[ωB97M-V//r2SCAN+rVV10] NO on Si(100)-(2×1) with each dimer atom capped by a single F, coverage 0.85 per nm², reacted: its N on 2 Si, its O on 1 Si, inserted into a surface bond, and in the surface 2 Si-Si bonds opened (remark: not checked against measurements; other products may be lower): E_ads for reactive adsorption from the gas phase (negative if exothermic) = -1.91 eV
[rev-vdW-DF2//r2SCAN+rVV10] atomic H adsorbed on α-cristobalite SiO2(101) with 4.9 OCH3 per nm², coverage 0.61 per nm², reacted: CH4 (with CH3 from the surface, unbound) (remark: not checked against measurements; other products may be lower): E_ads for reactive adsorption from the gas phase (negative if exothermic) = -1.69 eV